DFT (PBEsol) predicts that Ni2SiS3 (space group Imm2, No. 44) has a magnetic moment of 0.00 μB per atom.

r2SCAN+rVV10 predicts that Tl3CsTe2 (space group P3m1, No. 156) has a magnetic moment of 0.00 μB per atom.